First-principles data

silicon atom jump along the Si⁰–Si¹⁺–O pathway at the Si(110)–SiO₂ interface strained by +3.2% (entry 47 of model C, with Si–Si length 2.35 Å and Si–O–Si bond angle 141°) by HSE -> ΔEf referenced to the same atom in the Si crystal 4.17 eV, energy after the jump minus energy before -1.63 eV, migration barrier Em 0.7 eV